First-principles data

At the r2SCAN meta-GGA level, the Hf3P (023) surface [Cmcm] shows a surface energy σ of 2.0 J/m2.

According to r²SCAN+rVV10, RuAl(110) on ZnGa2O4(110) (remark: this method failed a lab check: work of separation) has a work of separation per unit area of 1.75 J/m2.

At the r2SCAN meta-GGA level, a HfW electrode on a-SiO2 (remark: a learned potential made the glass) shows an effective work function (EWF) of 3.89 eV, an electrode work function (WF) after interface cleavage of 3.42 eV and an unrelaxed W_sep of 2.94 J/m2.

According to r²SCAN+rVV10, SiO2(100) [P4_12_12] on Ca2SnO4(101) has a shortest nearest-neighbor distance across the interface of 1.58 Å.

According to r²SCAN+rVV10, NaMgF3(001) on CaTiO3(001), fit 2 has a work of separation per unit area of 2.02 J/m2, a shortest nearest-neighbor distance across the interface of 2.01 Å and an interface dipole of -0.0730 eV.

At the r2SCAN meta-GGA level, WSi2 on Si(001) shows an interface energy per unit area of 1.71 J/m2.

At the r²SCAN+rVV10 with HSE06 band edges level, SrS(100)/Ba2SnO4(001) shows a valence band offset (SrS relative to Ba2SnO4) of 1.57 eV and a conduction band offset (SrS relative to Ba2SnO4) of 0.567 eV.

At the HSE06 with r²SCAN's spin-orbit shift level, a vertical Bi2Se3/SiH heterostructure of monolayers shows a calculated band gap Eg of SiH of 2.91 eV and a calculated band gap Eg of Bi2Se3 of 0.915 eV.

According to r²SCAN+rVV10, Sc5W2AlB8C2 [P-6m2] has a magnetic moment of 0.0 μB/atom.

At the r²SCAN+rVV10 with HSE06 band edges level, CdF2(110)/CuGaS2(110) shows a valence band offset (CdF2 relative to CuGaS2) of -4.10 eV and a conduction band offset (CdF2 relative to CuGaS2) of -1.06 eV.

At the r²SCAN+rVV10 with HSE06 band edges level, BeO(11-20)/SiC(110) [F-43m] shows a valence band offset (BeO relative to SiC) of -3.21 eV and a conduction band offset (BeO relative to SiC) of 4.16 eV.

At the r²SCAN+rVV10 level, Fm-3m Au(110) on Fd-3m MgAl2O4(110) shows a shortest nearest-neighbor distance across the interface of 2.21 Å and an interface dipole of 0.354 eV.

At the r²SCAN+rVV10 with HSE06 band edges level, Li2Te(110)/YPtSb(100), fit 3 shows a valence band offset (Li2Te relative to YPtSb) of -1.98 eV and a conduction band offset (Li2Te relative to YPtSb) of 0.298 eV.

According to r²SCAN+rVV10, CdBr2(0001) [4H polytype] on BaS3(101) has a work of separation per unit area of 0.237 J/m2, a shortest nearest-neighbor distance across the interface of 3.32 Å and an interface dipole of -0.185 eV.

At the r²SCAN+rVV10 level, NaSc6Bi3 [P4mm] shows an E_form of -0.5 eV/atom.

According to r²SCAN+rVV10, P63mc CdS(0001)B on R-3m Bi2Se3(0001), fit 2 has a work of separation per unit area of 0.424 J/m2, a shortest nearest-neighbor distance across the interface of 3.03 Å and an interface dipole of 0.364 eV.

At the r²SCAN+rVV10 with HSE06 band edges level, ZnSe(110)/Al2TiO5(010) shows a valence band offset (ZnSe relative to Al2TiO5) of 2.60 eV and a conduction band offset (ZnSe relative to Al2TiO5) of 0.220 eV.

According to r²SCAN+rVV10 with HSE06 band edges, PbI2(0001) [4H polytype]/Sb2Se3(100) has a valence band offset (PbI2 relative to Sb2Se3) of -1.07 eV and a conduction band offset (PbI2 relative to Sb2Se3) of -0.214 eV.

At the r²SCAN+rVV10 level, MnAs(10-11) on Li3P(0001) shows a shortest nearest-neighbor distance across the interface of 2.42 Å and an interface dipole of 1.27 eV.

At the r²SCAN+rVV10 level, MoO3(100) on TiO2(110) [P4_2/mnm] shows a work of separation per unit area of 0.204 J/m2, a shortest nearest-neighbor distance across the interface of 2.59 Å and an interface dipole of 0.0337 eV.

According to r²SCAN+rVV10 with HSE06 band edges, Fm-3m LiCl(100) on I-42d MgSiAs2(001) has a valence band offset (LiCl relative to MgSiAs2) of -3.94 eV and a conduction band offset (LiCl relative to MgSiAs2) of 2.20 eV.

According to r²SCAN+rVV10, Bi(0001) on LuTaO4(010) has a shortest nearest-neighbor distance across the interface of 3.20 Å and an interface dipole of -0.181 eV.

At the r2SCAN meta-GGA level, a Ti2AlN/InP(001) Schottky contact shows an interface energy per unit area of -0.842 J/m2.

According to r2SCAN meta-GGA, LiCuS [P63/mmc] has a magnetic moment of 0.0 μB/atom.

According to r²SCAN+rVV10, V2AlC(10-10) on ZnF2(100) (remark: this method failed a lab check: work of separation) has a work of separation per unit area of 0.914 J/m2.

According to r²SCAN+rVV10, PtCoO2(01-12) on ScAl3(110) has a work of separation per unit area of 2.83 J/m2, a shortest nearest-neighbor distance across the interface of 1.86 Å and a work function of PtCoO2 minus that of ScAl3 of 1.45 eV.

At the r²SCAN+rVV10 level, Zr3Al3C5(0001) on ZnO(0001)B, fit 2 (remark: this method failed a lab check: work of separation) shows a work of separation per unit area of 4.42 J/m2.

At the r²SCAN+rVV10 level, Hf2ReAl [P4/mmm] (partner: sapphire(0001)) shows a r2SCAN+rVV10 work of adhesion Wad with α-Al₂O₃(0001) of 1.74 J/m2.

At the r²SCAN+rVV10 level, Y3N2 [R-3m] (remark: the magnetic order is undecided) shows a site magnetic moment (max.) of 0.10 Bohr magnetons, a saturation magnetisation μ_0M_s of 0.02 T, an abs(P(EF)) of 8 % and an energy change from FM to the most stable non-FM ordering of 2 meV per magnetic atom.

At the r2SCAN meta-GGA level, Ti2Ge [P-62m] shows an incompressibility of 141 GPa.

At the r²SCAN+rVV10 with HSE06 band edges level, AlN(10-10)/TbN(100) (remark: 4f levels left out) shows a valence band offset (AlN relative to TbN) of -1.43 eV and a conduction band offset (AlN relative to TbN) of 3.48 eV.

At the r²SCAN+rVV10 level, the 1T-TaSe2/1L-PtTe2 junction shows an unrelaxed work of adhesion of 0.329 J/m2, an out-of-plane spacing between the 2D layer and the electrode of 3.34 Å and a WF of the contact of 4.83 eV.